Calculated properties

amorphous BN with sp² bonding, one Xe atom, at one cell's bottleneck, in a ring of 9 B and 9 N atoms, centred 1.52 Å from the nearest atom of the undisturbed glass, closest contact Xe to B 2.63 Å by rev-vdW-DF2 on r²SCAN+rVV10 geometries (remark: not checked against measurements; the glass is a bond-switching model; bonds of the glass change) -> barrier to permeation (highest point of the easiest path through the glass, relative to the free gas) 4.63 eV, barrier to diffusion (highest point of the easiest path through the glass, relative to the lowest site) 4.74 eV
three-coordinated Si defect (2 × Si, 1 × O neighbors) near the interface of Si(001) with HfSiO4, 0.6 Å into the Si from interface 2, the lower (001) face of Si against HfSiO4, total charge 0, reaction: Si• + H2 → Si-H + H by HSE (remark: one path at one site in one model; the released atom ends up bonded, not free; this method missed its lab check) -> energy of the initial state relative to the neutral dangling bond alone and H2 in the gas 0.17 eV, energy of the transition state relative to the neutral dangling bond alone and H2 in the gas 0.95 eV, energy of the final state relative to the neutral dangling bond alone and H2 in the gas -0.23 eV, reaction energy from separated reactants to separated products 1.04 eV
aluminum nitride, O interstitial defect, neutral, 1e20 defects/cm³, 300 K, relaxation-time approximation by PBEsol (partly with r²SCAN force constants) + T-matrix and Boltzmann transport (remark: the same calculation in r2SCAN missed its lab check) -> phonon frequency (below which 50% of the heat is carried) 3.6 THz, phonon mean free path (below which 50% of the heat is carried) 340 nm
rutile TiO2 with 1 Ti replaced by Zr in a supercell of 8 formula units, (101) film clamped to the lattice of MoO2, space group P1 by r²SCAN+rVV10 (remark: not checked against measurements; for one orientation of the dopants) -> effective coordination number of Zr 6, largest displacement of Zr from its ideal site 0.03 Å, largest displacement of O from its ideal site 0.15 Å
dissociation of gaseous FeH into Fe and H atoms by B2GP-PLYP-D3(BJ)//ωB97X-D3(BJ) (remark: not checked against measurements; spin-contaminated) -> bond dissociation energy at 0 K 1.52 eV
O vacancy near the interface of SiO2 on polar GaN surfaces, 1.2 Å into the amorphous SiO2 from interface 1, the Ga face, (0001), of GaN against SiO2, at a site bonded to 1 Ga + 1 Si by r²SCAN (remark: one site in one model; shallow levels aren't counted) -> stable charge with the Fermi level at the VBM of GaN 2 e, stable charge with the Fermi level at the CBM of GaN 0.00 e
cubic scandia, N at the O position next to a Sc monovacancy, charge +2, C1 symmetry by r²SCAN -> mean distance from N to 2 O neighbours (for the defect's N) 1.261 Å, net spin moment 0 μB
rhombohedral perovskite LAO, aluminum–oxygen divacancy, in its lowest form at each charge by r²SCAN (remark: not checked against measurements) -> transition level above valence band (-1/-2) 3.44 eV
H-adsorbed W(110) (θ = 14.2 H/nm², initially adsorbate-free surface), reaction H(g) → H(surface), 0.85 nm² cell by RPBE//r²SCAN+rVV10 (remark: r2SCAN+rVV10 missed its lab check) -> mean reaction energy (from zero up to this coverage) -2.86 eV
surface reaction Si3H8(ads) → SiH3SiH2(ads) + SiH3(ads) on Ni/Si-terminated NiSi(111) with preadsorbed Si at a coverage of 2.6 nm⁻², 1.16 nm² cell by optB88-vdW//rev-vdW-DF2 (remark: the same calculation in rev-vdW-DF2 missed its lab check on clean surfaces' barriers; DFT didn't follow the whole path) -> activation barrier from the adsorbed reactant 0.75 eV, reverse activation barrier from the separately adsorbed products 1.70 eV, energy of the transition state relative to the gas-phase reactant 0.11 eV, energy of the transition state less that on the clean surface, both relative to the gas -0.03 eV
titanium carbide in Fm-3m, cubic, solute Ru atoms, rich limits set by the pure elements or spontaneous vacancies, ignoring other compounds by r²SCAN (remark: this method missed its lab check) -> equilibrium activation energy of diffusion by C vacancies, from its most stable site (Ti-rich) 5.10 eV, equilibrium activation energy of diffusion by C vacancies, from its most stable site (C-rich) 7.50 eV
bare Ru(0001) slab, C atom (in C8H24N4Ta; bonded to 3 H and N; one of 8 alike) of the adsorbed product of the step Ta(NMe2)5 → Ta(NMe2)4* + NMe2*, coverage 0.99 per nm² by RPBE ΔSCF on r²SCAN+rVV10 geometries (remark: not checked against measurements; the product may have lower forms) -> core-level C 1s binding-energy shift (relative to C bonded to 3 H and N in gaseous Ta(NMe2)5, after adding the adsorbate-free surface's work function) -0.07 eV
bcc Mo(110) / 3 atomic planes of N-terminated rock-salt TiN(111) / fcc Cu(111) junction, listed from the bottom up, matched at 10:9:12 surface cells, strained by up to 1.9%, each crystal's close-packed rows turned from the last one's by 0° then 29° by r²SCAN (remark: an idealized interface) -> interlayer spacing (between the TiN and the upper Cu) 1.76 Å, shortest N-Cu distance (between the TiN and the upper Cu) 1.94 Å, shortest Ti-Cu distance (between the TiN and the upper Cu) 2.81 Å
low-k organosilicate glass (SiCOH) with a 2:3 CH3:Si ratio (Si27C18O45H54 supercell), reaction Si-CH3 + NH3 → Si-NH2 + CH4 of one molecule with one Si-CH3 bond, at one 1.83 Å bond picked for a low product, with the attacked Si bonded to 3 O and 1 C, and the leaving C to 3 H and 1 Si at angles of 110°, 111° and 113° to the bond, in the product by r²SCAN+rVV10 (remark: the glass is a bond-switching model) -> distance from the attacked Si to the molecule's N 1.68 Å
gaseous TaCl(NH2), name: amidochlorotantalum by B2GP-PLYP-D3(BJ)//ωB97X-D3(BJ) (remark: not checked against measurements; a ground state's spin is unsure; spin-contaminated) -> vertical electron affinity 0.73 eV
neutral Cl atom interacting with a neutral La atom in vacuum, lowest electronic state found, spin-unrestricted by scalar-relativistic r²SCAN -> expectation value of S² (0.6 Å apart) 0.00, expectation value of S² (0.7 Å apart) 0.00, expectation value of S² (0.8 Å apart) 0.47, expectation value of S² (0.9 Å apart) 0.00, expectation value of S² (1 Å apart) 6.01, expectation value of S² (1.1 Å apart) 6.01
CO adsorbed on the Mo(110) surface with 7.1 preadsorbed CO per nm², 1.12 nm² cell by rev-vdW-DF2 -> shortest bond from adsorbate C to surface Mo 2.06 Å, C-O bond length within the adsorbate 1.19 Å
HF2⁻ attack on a SiH2(GeH3)-GeH3 cluster representing SiGe with Si–Ge bond rupture in aqueous medium, 3 further explicit waters, etchant at 1 mol/L, associative path by LC-ωPBE-D3(BJ)/SMD//B3LYP-D4 (remark: this method missed its lab check; rough, as its top isn't a saddle; ωB97M-V's barriers for Ge and SiGe are far above those from measured etch rates) -> Gibbs energy barrier at 25 °C (largest rise from the reactants or any minimum reached first) 101.2 kJ/mol, log10 of the Eyring rate per bond in s⁻¹ (25 °C, 1 mol/L of etchant) -4.9
Ge-doped o-ZrO2 (Pca2₁) at 12.5% of the cation sites, with the dopants layered in successive adjacent cation planes perpendicular to a, stress-free, Zr28Ge4O64 cell by DFT-LDA -> mean static permittivity (at fixed strain) 24.8, static permittivity along the long axis a (at fixed strain) 20.5, static permittivity along b (at fixed strain) 25.9, static permittivity along the polar axis c (at fixed strain) 28.1
reaction BCl2(OH2)(g) → BCl2(g) + H2O(g) by ωB97M-V//ωB97X-D3(BJ) (remark: not checked against measurements) -> bond dissociation energy at 0 K 0.33 eV
a-InGaZnO4 (cooling rate 270 K/ps), O atom (bonded to 3 In and 1 Zn; 2.59 Å from the defect) at an O vacancy (charge +2; the missing O was bonded to 1 In and 2 Ga; nearest metals Ga at 1.6 Å, Ga at 2.1 Å, In at 2.3 Å, In at 3.3 Å and Zn at 3.6 Å) by r²SCAN (remark: such values missed their lab check; a learned potential made the glass; includes a lasting rearrangement of the glass) -> quadrupole coupling C_Q of ¹⁷O -2.62 MHz, field-gradient asymmetry η 0.48
gas-phase dissociative electron attachment e⁻ + Zn(SiMe3)2 → Zn(SiMe3) + SiMe3⁻ by PBE0-D3(BJ)//ωB97X-D3(BJ) (remark: not checked against measurements) -> thermochemical threshold energy at 0 K 1.86 eV
C on Si's site with added H near the interface of SiO2 on the polar faces of 4H-SiC, 5.8 Å into the 4H-SiC from interface 1, the Si face, (0001), of 4H-SiC against SiO2 by HSE (remark: one site in one model; the passivant doesn't stay bonded at the defect; not checked against measurements) -> binding energy (positive if bound) relative to a free H atom (charge +1 before and after) 3.58 eV, binding energy (positive if bound) relative to a free H atom (charge 0 before and after) 1.89 eV, binding energy (positive if bound) relative to a free H atom (Fermi level at the VBM of 4H-SiC) 3.39 eV, binding energy (positive if bound) relative to a free H atom (Fermi level at mid-gap of 4H-SiC) 1.89 eV
α-cristobalite SiO2(101) surface with 4.9 single silanol groups per nm², band of the symmetric C-H stretch of CH3 bonded to O (2 modes per cell) at the reacting site after the step O-H* + Si(nPr)(OMe)3 → O-Si(nPr)(OMe)2* + MeOH, 1.6 nm² cell by rev-vdW-DF2 (remark: the product may have lower forms) -> mean length of the stretching bonds 1.102 Å